Simulation summary

| Compound | Case | Theory | Remark | Width of a shear domain wall (Frenkel-Kontorova model) [nm] |
|---|---|---|---|---|
| antiparallel BL ZrSe2 in the AbC AcB → AbC BaC sliding transition | at -2% biaxial strain, sites lettered from the bottom, anions in capitals | r2SCAN+rVV10 | this method missed its lab check | 4.65 |
| R-type (parallel) bilayer InSe sliding from the AbbA BccB state to the AbbA CaaC state | at +4% biaxial strain, sites lettered from the bottom, anions in capitals | DFT-LDA | the same calculation in r2SCAN+rVV10 missed its lab check | 2.77 |
| antiparallel BL SnSe2 in the AbC AcB → AbC BaC sliding transition | under a vertical pressure of 2 GPa, sites lettered from the bottom, anions in capitals | r2SCAN+rVV10 | this method missed its lab check | 2.49 |
| R-type H-MoTe2 homobilayer undergoing interlayer translation from AbA BcB to AbA CaC registry | sites lettered from the bottom, anions in capitals | DFT-LDA | the same calculation in r2SCAN+rVV10 missed its lab check | 3.06 |
| 2L α-In2Se3 (tetrahedral sides outward, AbBcA/BaCcB → AbBcA/CbAaC sliding) | under a vertical pressure of 1 GPa, sites lettered from the bottom, anions in capitals | r2SCAN+rVV10 | this method missed its lab check; a layer's own planes slip at some shifts, so it may keep its form only by symmetry | 2.83 |
| a parallel bilayer of BN sliding from Ab Bc to Ab Ca stacking | sites lettered from the bottom, anions in capitals | r2SCAN+rVV10 | this method missed its lab check | 6.83 |
| a parallel bilayer of MoS2 sliding from AbA BcB to AbA CaC stacking | under a vertical pressure of 0.5 GPa, sites lettered from the bottom, anions in capitals | optB86b-vdW | the same calculation in r2SCAN+rVV10 missed its lab check; sensitive to the choice of valence shells | 3.59 |
| antiparallel BL SnS2 in the AbC AcB → AbC BaC sliding transition | sites lettered from the bottom, anions in capitals | optB86b-vdW | the same calculation in r2SCAN+rVV10 missed its lab check; sensitive to the choice of valence shells | 3.48 |
| an antiparallel bilayer of PtS2 sliding from AbC AcB to AbC BaC stacking | at +4% biaxial strain, sites lettered from the bottom, anions in capitals | r2SCAN+rVV10 | this method missed its lab check | 3.23 |